a-Sn0.44Si0.29Zn0.27O1.73 / r2SCAN+rVV10 (remark: a learned potential made the glass) / density 5.095 g/cm³ / Young's modulus 101 GPa / mean coordination of the cations 4.91 / mean bond length 1.940 Å / formation energy -2.07 eV/atom